Relaxed structures from a DFT study of Ge on As's site at the Ga core of the 90° Shockley partial in GaAs (F-43m)

They can include metastable forms and reference structures, such as a clean host or a free molecule. Learned potentials proposed many of the starting structures, and made any amorphous part.

The defect in the dipole's cell (As287Ga288Ge, net moment 1 μB), relaxed in r2SCAN:
576
Lattice="19.6274 -19.6999 0.0151 21.968 19.6999 -0.0305 0 0 16.0337" pbc="T T T"
Ga 22.725 -15.993 0.009
As 15.681 -13.53 0.009
As 22.624 -13.537 0.006
Ga 18.002 -12.705 0.01
As 10.983 -10.25 0.022
As 17.969 -10.247 0.007
Ga 20.288 -9.431 0.005
As 20.323 -6.973 0.006
As 27.201 -6.99 0.001
Ga 22.639 -6.151 0.003
Ga 29.504 -6.201 0.021
Ga 8.605 -6.108 0.025
As 15.833 -3.675 0.011
As 22.764 -3.691 0.001
As 29.561 -3.744 0.014
As 8.514 -3.647 0.006
Ga 3.81 -2.871 0.012
Ga 18.182 -2.875 -0.003
Ga 25.082 -2.863 -0.006
As 18.524 -0.426 0.006
Ga 1.109 0.418 0.015
As 35.447 2.829 0.002
As 21.141 2.871 -0.004
As 14.349 2.992 -0.007
Ga 16.636 3.747 -0.002
Ga 23.471 3.709 -0.007
Ga 37.759 3.714 -0.015
As 30.602 6.107 0.03
As 16.707 6.183 0.005
As 23.582 6.164 -0.003
Ga 19.001 6.989 -0.002
Ga 25.911 6.978 0.001
Ga 32.94 6.965 -0.002
As 12.133 9.41 -0.011
As 19.021 9.436 0.003
As 25.948 9.439 -0.003
Ga 14.429 10.204 0.027
Ga 21.319 10.264 -0.007
Ga 28.274 10.265 0.01
As 21.279 12.719 -0.011
As 28.251 12.73 -0.008
Ga 16.687 13.463 -0.009
Ga 23.583 13.543 -0.014
As 23.471 15.999 -0.025
Ga 18.848 16.799 -0.023
As 3.453 -0.417 0.069
Ga 7.914 0.416 0.054
Ga 30.586 3.623 0.084
As 14.403 12.643 0.069
Ga 31.871 -3.014 0.216
Ga 13.903 0.602 0.263
As 32.429 -0.625 0.725
Ga 11.624 0.595 1.333
As 34.724 -0.617 1.74
Ga 12.18 -6 1.933
Ge 12.229 -3.557 1.855
Ga 24.322 0.427 1.933
As 10.966 2.927 1.899
Ga 8.703 7.011 1.948
As 16.984 -16.815 2.009
Ga 19.288 -15.982 2.012
As 19.171 -13.531 2.01
As 26.046 -13.505 1.99
Ga 14.473 -12.738 2.014
Ga 21.476 -12.711 2.008
As 14.466 -10.259 2.008
As 21.439 -10.257 2.006
As 28.306 -10.258 1.991
Ga 30.615 -9.508 2.003
Ga 9.811 -9.384 2.028
Ga 16.799 -9.426 2.013
Ga 23.74 -9.432 2.007
As 30.605 -7.081 2.01
As 16.836 -6.96 2.018
As 23.769 -6.98 2.006
As 9.837 -6.905 2.014
Ga 19.171 -6.15 2.011
Ga 26.072 -6.174 2.002
As 5.024 -3.67 2.023
As 19.304 -3.69 2.016
As 26.166 -3.717 1.999
Ga 35.106 -3.036 2.006
Ga 21.638 -2.86 2.002
Ga 28.469 -2.931 2.015
Ga 14.603 -2.825 1.977
As 28.79 -0.473 1.95
As 21.968 -0.411 1.984
Ga 17.482 0.428 2.03
Ga 39.275 0.433 1.967
As 4.24 2.872 1.998
As 17.717 2.878 2.004
As 24.634 2.873 1.987
Ga 34.157 3.58 2.007
Ga 20.021 3.703 2.003
Ga 27.006 3.671 1.997
Ga 6.494 3.756 1.961
Ga 13.211 3.815 1.976
As 27.086 6.138 2
As 34.102 6.078 1.993
As 13.268 6.235 2.004
As 20.128 6.157 2.003
Ga 29.433 6.944 2.039
Ga 15.573 6.982 2.011
Ga 22.436 6.989 2.002
As 15.579 9.418 2.026
As 22.471 9.447 2
As 29.46 9.428 2.013
Ga 17.869 10.239 2.008
Ga 24.787 10.272 2
As 17.831 12.687 2.006
As 24.76 12.733 1.993
Ga 20.116 13.523 1.995
Ga 27.081 13.567 1.999
As 20.003 15.977 1.981
Ga 22.284 16.815 1.978
As 21.963 19.273 1.981
Ga 32.89 -6.302 2.116
Ga 7.354 -2.812 2.057
As 15.2 -0.412 2.07
Ga 4.65 0.425 2.057
As 31.709 2.774 2.137
As 32.855 -3.871 2.24
As 7.036 -0.351 2.191
Ga 31.034 0.401 2.455
As 11.758 -0.373 3.673
Ga 11.188 -2.805 3.89
As 38.075 -0.429 3.909
Ga 27.644 0.407 3.905
Ga 35.691 0.419 3.878
Ga 9.865 3.805 3.929
As 9.846 6.235 3.946
As 20.441 -16.823 4.015
Ga 22.732 -15.991 4.017
As 15.678 -13.541 4.013
As 22.619 -13.542 4.012
Ga 18 -12.714 4.012
Ga 24.909 -12.72 4.008
As 10.984 -10.258 4.023
As 17.971 -10.256 4.011
As 24.865 -10.275 4.008
Ga 27.16 -9.478 3.999
Ga 13.309 -9.379 4.008
Ga 20.289 -9.438 4.01
As 20.327 -6.981 4.009
As 27.158 -7.044 4.006
As 13.319 -6.902 3.971
Ga 29.466 -6.334 4.013
Ga 22.639 -6.153 4.007
Ga 15.67 -6.1 4.019
Ga 8.675 -6.008 4.016
As 29.46 -3.919 4.003
As 36.235 -3.768 4.03
As 22.76 -3.697 4.003
As 15.78 -3.633 4.014
As 8.683 -3.499 4.042
Ga 3.786 -2.883 4.015
Ga 18.152 -2.855 4.02
Ga 25.073 -2.875 3.999
As 3.451 -0.425 4.013
As 25.345 -0.422 3.973
Ga 1.131 0.424 3.991
Ga 20.863 0.421 4.019
As 28.148 2.83 4.024
As 14.291 2.881 3.964
As 21.152 2.872 4.003
As 35.417 2.86 3.994
As 7.581 2.991 3.988
Ga 16.586 3.691 4.005
Ga 23.484 3.704 3.995
Ga 37.756 3.703 3.975
As 16.682 6.144 4.014
As 23.594 6.165 4
Ga 12.137 7.017 4.006
Ga 18.982 6.964 4.007
Ga 25.924 6.988 4.001
Ga 32.941 6.952 4.007
As 12.128 9.444 4.011
As 19.011 9.416 4.008
As 25.967 9.457 4
Ga 14.438 10.194 4.039
Ga 21.309 10.252 4.004
Ga 28.299 10.3 4.008
As 21.271 12.707 3.999
As 28.304 12.782 3.998
Ga 16.688 13.481 4.019
Ga 23.573 13.532 3.994
As 23.454 15.987 3.984
Ga 18.849 16.818 3.978
As 18.513 -0.407 4.068
Ga 14.055 0.413 4.051
Ga 30.569 3.615 4.131
As 30.597 6.1 4.072
As 14.422 12.623 4.079
Ga 31.669 -3.042 4.244
Ga 8.066 0.601 4.265
As 31.155 -0.638 4.772
Ga 10.335 0.609 5.357
As 28.851 -0.622 5.764
As 34.776 -0.478 5.926
Ga 39.251 0.422 5.923
As 10.943 2.935 5.918
As 16.961 -16.824 6.013
Ga 19.273 -15.994 6.017
As 19.162 -13.539 6.019
As 26.045 -13.505 6.024
Ga 14.512 -12.7 6.019
Ga 21.469 -12.721 6.019
As 21.432 -10.266 6.017
As 28.308 -10.258 6.004
As 14.488 -10.237 6.006
Ga 30.61 -9.484 6.032
Ga 9.821 -9.389 6.026
Ga 16.817 -9.419 6.014
Ga 23.732 -9.443 6.01
As 30.603 -7.054 6.04
As 16.854 -6.961 6.005
As 23.755 -6.993 6.013
As 9.832 -6.899 6.024
Ga 19.186 -6.151 6.012
Ga 26.059 -6.203 6.012
Ga 12.183 -6.048 5.997
As 26.127 -3.757 6.012
As 4.988 -3.702 6.019
As 19.32 -3.695 6.008
As 12.223 -3.557 6.013
Ga 28.425 -3.027 5.987
Ga 21.652 -2.865 6.01
Ga 35.078 -2.942 6.017
Ga 7.3 -2.835 6.009
Ga 14.641 -2.794 6.045
As 21.982 -0.416 6.015
Ga 4.484 0.423 6.041
Ga 24.301 0.439 5.997
As 4.236 2.881 6.008
As 17.696 2.865 6.013
As 24.619 2.884 6.008
Ga 13.236 3.721 5.976
Ga 20.013 3.688 6.005
Ga 26.975 3.701 6.001
Ga 34.236 3.695 6.037
Ga 6.503 3.755 6.019
As 20.123 6.148 6.01
As 13.258 6.169 5.995
As 27.077 6.161 6.013
As 34.156 6.155 6.009
Ga 8.708 7.004 5.967
Ga 15.556 6.962 6.02
Ga 22.434 6.977 6.005
Ga 29.421 6.976 6.047
As 15.574 9.403 6.04
As 22.468 9.435 6.006
As 29.458 9.452 6.02
Ga 17.869 10.222 6.012
Ga 24.783 10.257 6.004
As 17.839 12.668 6.01
As 24.75 12.716 5.998
Ga 20.116 13.529 6.001
Ga 27.068 13.542 5.995
As 20.004 15.987 5.986
Ga 22.287 16.825 5.987
As 21.977 19.285 5.96
Ga 32.898 -6.291 6.094
As 6.771 -0.412 6.092
Ga 17.325 0.419 6.068
As 32.866 -3.857 6.173
As 14.932 -0.338 6.196
As 31.909 2.827 6.151
Ga 32.55 0.446 6.461
As 10.184 -0.397 7.663
Ga 10.826 -2.792 7.918
As 25.504 -0.42 7.938
Ga 27.897 0.42 7.899
Ga 35.931 0.393 7.881
Ga 9.872 3.778 7.936
As 20.434 -16.825 8.022
Ga 22.725 -15.994 8.025
As 15.683 -13.532 8.026
As 22.624 -13.538 8.022
Ga 18.003 -12.707 8.026
Ga 24.906 -12.679 8.016
As 10.983 -10.249 8.036
As 17.971 -10.248 8.023
As 24.879 -10.236 8.016
Ga 13.318 -9.413 8.012
Ga 20.29 -9.432 8.022
Ga 27.182 -9.437 8.007
As 20.326 -6.974 8.021
As 27.201 -6.99 8.017
As 13.355 -6.941 7.987
Ga 22.642 -6.152 8.019
Ga 29.504 -6.201 8.037
Ga 8.602 -6.119 8.03
Ga 15.705 -6.141 8.015
As 36.227 -3.795 8.003
As 8.504 -3.661 8.034
As 15.831 -3.683 8.01
As 22.766 -3.691 8.018
As 29.562 -3.743 8.031
Ga 3.805 -2.87 8.031
Ga 18.19 -2.872 8.016
Ga 25.084 -2.863 8.011
As 18.53 -0.425 8.017
As 38.227 -0.437 7.961
Ga 1.112 0.418 8.029
Ga 20.851 0.422 8.001
As 35.447 2.828 8.019
As 7.629 2.883 8.002
As 21.142 2.871 8.013
As 28.185 2.859 7.983
As 14.357 2.998 8.012
Ga 16.642 3.75 8.017
Ga 23.472 3.709 8.011
Ga 37.759 3.712 8.002
As 30.603 6.108 8.046
As 9.839 6.21 7.968
As 16.71 6.185 8.024
As 23.582 6.164 8.014
Ga 12.138 6.982 7.997
Ga 19.003 6.991 8.015
Ga 25.912 6.978 8.018
Ga 32.941 6.963 8.015
As 12.132 9.412 8.007
As 19.022 9.438 8.02
As 25.948 9.439 8.014
Ga 14.429 10.206 8.044
Ga 21.319 10.265 8.011
Ga 28.275 10.262 8.025
As 21.279 12.72 8.006
As 28.249 12.727 8.01
Ga 16.687 13.464 8.008
Ga 23.583 13.543 8.003
As 23.468 15.999 7.994
Ga 18.848 16.799 7.993
As 3.458 -0.416 8.082
Ga 7.899 0.406 8.083
Ga 30.587 3.623 8.101
As 14.403 12.645 8.086
Ga 31.871 -3.014 8.233
Ga 13.892 0.613 8.275
As 32.43 -0.625 8.742
Ga 11.638 0.608 9.328
As 34.725 -0.617 9.757
As 12.243 -3.571 9.872
Ga 24.325 0.428 9.95
As 10.97 2.931 9.917
As 16.985 -16.817 10.024
Ga 19.289 -15.983 10.029
As 19.172 -13.532 10.026
As 26.044 -13.504 10.006
Ga 14.475 -12.742 10.03
Ga 21.477 -12.713 10.024
As 14.469 -10.261 10.024
As 21.441 -10.259 10.023
As 28.305 -10.256 10.008
Ga 30.614 -9.508 10.021
Ga 9.821 -9.387 10.046
Ga 16.804 -9.432 10.029
Ga 23.742 -9.432 10.023
As 30.605 -7.08 10.027
As 16.843 -6.965 10.034
As 23.77 -6.98 10.022
As 9.831 -6.897 10.033
Ga 19.179 -6.153 10.028
Ga 26.074 -6.174 10.019
Ga 12.184 -6.055 9.96
As 5.022 -3.672 10.042
As 19.308 -3.692 10.033
As 26.168 -3.717 10.016
Ga 35.106 -3.036 10.023
Ga 21.643 -2.859 10.018
Ga 28.471 -2.931 10.032
Ga 14.685 -2.819 9.996
As 28.79 -0.473 9.967
As 21.971 -0.41 10.001
Ga 17.494 0.413 10.045
Ga 39.277 0.432 9.982
As 4.237 2.872 10.014
As 17.716 2.87 10.021
As 24.636 2.874 10.004
Ga 34.158 3.578 10.023
Ga 20.019 3.699 10.02
Ga 27.009 3.673 10.014
Ga 6.489 3.756 9.978
Ga 13.213 3.819 9.991
As 27.089 6.141 10.017
As 34.103 6.077 10.01
As 13.27 6.238 10.021
As 20.127 6.154 10.02
Ga 8.701 7.014 9.967
Ga 15.574 6.984 10.028
Ga 22.435 6.988 10.019
As 15.58 9.42 10.044
As 22.472 9.446 10.017
As 29.464 9.434 10.03
Ga 17.87 10.24 10.025
Ga 24.787 10.271 10.017
As 17.831 12.688 10.023
As 24.761 12.732 10.011
Ga 20.115 13.524 10.012
Ga 27.081 13.567 10.017
As 20.001 15.977 9.998
Ga 22.281 16.815 9.995
As 21.965 19.273 9.996
Ga 32.89 -6.302 10.133
Ga 7.347 -2.805 10.081
As 15.201 -0.403 10.078
Ga 4.643 0.424 10.078
Ga 29.437 6.948 10.057
As 7.024 -0.349 10.219
As 31.709 2.774 10.154
As 32.855 -3.871 10.257
Ga 31.034 0.401 10.472
As 11.757 -0.367 11.66
Ga 11.198 -2.767 11.933
As 38.077 -0.429 11.925
Ga 27.645 0.407 11.922
Ga 35.692 0.418 11.895
Ga 9.857 3.803 11.944
As 20.44 -16.823 12.032
Ga 22.73 -15.992 12.035
As 15.68 -13.545 12.027
As 22.618 -13.542 12.03
Ga 18.002 -12.716 12.029
Ga 24.908 -12.719 12.024
As 10.984 -10.259 12.043
As 17.974 -10.258 12.028
As 24.865 -10.274 12.025
Ga 27.159 -9.477 12.017
Ga 13.309 -9.386 12.02
Ga 20.292 -9.439 12.027
As 20.329 -6.982 12.026
As 27.158 -7.044 12.024
As 13.326 -6.899 12.001
Ga 29.466 -6.334 12.03
Ga 22.641 -6.154 12.024
Ga 15.683 -6.111 12.036
Ga 8.679 -6.005 12.047
As 29.461 -3.919 12.02
As 36.235 -3.768 12.048
As 22.763 -3.698 12.019
As 15.78 -3.645 12.048
As 8.7 -3.497 12.049
Ga 3.782 -2.882 12.033
Ga 18.16 -2.854 12.034
Ga 25.075 -2.875 12.015
As 3.446 -0.425 12.033
As 25.346 -0.421 11.991
Ga 1.128 0.423 12.009
Ga 20.867 0.421 12.038
As 28.149 2.831 12.042
As 14.288 2.872 11.978
As 21.153 2.872 12.02
As 35.417 2.86 12.011
As 7.573 2.996 12.004
Ga 16.583 3.685 12.02
Ga 23.485 3.704 12.013
Ga 37.757 3.7 11.991
As 16.681 6.14 12.03
As 9.845 6.234 11.962
As 23.595 6.165 12.017
Ga 32.943 6.95 12.024
Ga 12.136 7.017 12.022
Ga 18.981 6.962 12.023
Ga 25.926 6.99 12.018
As 12.128 9.444 12.028
As 19.01 9.414 12.024
As 25.97 9.459 12.017
Ga 21.308 10.251 12.021
Ga 28.302 10.302 12.027
As 21.271 12.706 12.016
As 28.308 12.786 12.015
Ga 16.687 13.481 12.036
Ga 23.573 13.531 12.012
As 23.452 15.986 12
Ga 18.849 16.818 11.995
As 18.518 -0.409 12.089
Ga 14.056 0.399 12.068
Ga 30.57 3.616 12.149
As 30.597 6.101 12.089
Ga 14.438 10.194 12.056
As 14.421 12.623 12.096
Ga 31.67 -3.043 12.261
Ga 8.062 0.606 12.294
As 31.155 -0.638 12.789
Ga 10.309 0.603 13.346
As 28.852 -0.622 13.782
As 34.777 -0.478 13.943
Ga 39.25 0.421 13.941
As 10.941 2.925 13.924
As 16.961 -16.824 14.031
Ga 19.273 -15.994 14.035
As 19.161 -13.539 14.037
As 26.043 -13.501 14.041
Ga 14.513 -12.703 14.031
Ga 21.469 -12.721 14.036
As 21.431 -10.266 14.035
As 28.308 -10.259 14.021
As 14.49 -10.241 14.017
Ga 30.609 -9.484 14.049
Ga 9.821 -9.388 14.049
Ga 16.817 -9.42 14.03
Ga 23.732 -9.443 14.028
As 16.855 -6.962 14.028
As 23.755 -6.993 14.031
As 9.833 -6.898 14.049
Ga 19.187 -6.151 14.029
Ga 26.059 -6.203 14.029
Ga 12.185 -6.05 14.031
As 26.127 -3.756 14.029
As 4.995 -3.7 14.027
As 19.321 -3.695 14.025
As 12.22 -3.563 14.021
Ga 28.425 -3.026 14.005
Ga 21.653 -2.865 14.025
Ga 35.077 -2.942 14.034
Ga 7.307 -2.826 14.035
As 21.981 -0.416 14.035
Ga 24.3 0.439 14.015
As 4.233 2.88 14.026
As 17.694 2.863 14.029
As 24.619 2.884 14.025
Ga 13.231 3.716 13.988
Ga 20.011 3.687 14.022
Ga 26.975 3.701 14.019
Ga 6.497 3.76 14.032
As 20.122 6.147 14.026
As 13.256 6.164 14.01
As 27.077 6.162 14.03
As 34.157 6.155 14.027
Ga 8.708 7.003 13.983
Ga 15.554 6.96 14.035
Ga 22.433 6.976 14.021
As 22.468 9.435 14.023
As 29.459 9.452 14.039
Ga 17.868 10.22 14.029
Ga 24.784 10.257 14.021
As 17.838 12.667 14.027
As 24.751 12.717 14.014
Ga 20.116 13.529 14.017
Ga 27.069 13.545 14.014
As 20.004 15.987 14.003
Ga 22.286 16.825 14.004
As 21.975 19.285 13.978
As 30.603 -7.054 14.057
Ga 32.898 -6.291 14.111
Ga 14.635 -2.806 14.082
As 6.762 -0.407 14.112
Ga 4.479 0.421 14.065
Ga 17.324 0.417 14.089
Ga 34.236 3.694 14.053
Ga 29.421 6.977 14.065
As 15.573 9.401 14.056
As 32.866 -3.857 14.191
As 14.931 -0.348 14.211
As 31.909 2.827 14.168
Ga 32.551 0.446 14.478
As 10.2 -0.393 15.658
Ga 27.896 0.42 15.917
Ga 35.931 0.394 15.898
Ga 9.874 3.771 15.945
As 20.433 -16.824 16.041
Ga 24.905 -12.678 16.034
As 24.878 -10.235 16.034
Ga 13.321 -9.415 16.022
Ga 27.182 -9.438 16.024
As 13.354 -6.955 16.011
Ga 15.695 -6.132 16.032
As 36.227 -3.795 16.02
Ga 10.857 -2.785 15.992
As 25.503 -0.42 15.955
As 38.227 -0.436 15.979
Ga 20.845 0.422 16.019
As 7.626 2.888 16.014
As 28.184 2.858 16
As 9.84 6.205 15.981
Ga 12.138 6.979 16.012
